r²SCAN+rVV10 gives rhombohedral Si(NH$_3$)H$_3$ in R$\bar{3}$m an E$_f$ of -0.14 eV/atom.

HSE06 predicts that Lu3TaO7 in Amm2 has a computed minimum direct energy gap of 5.03 eV.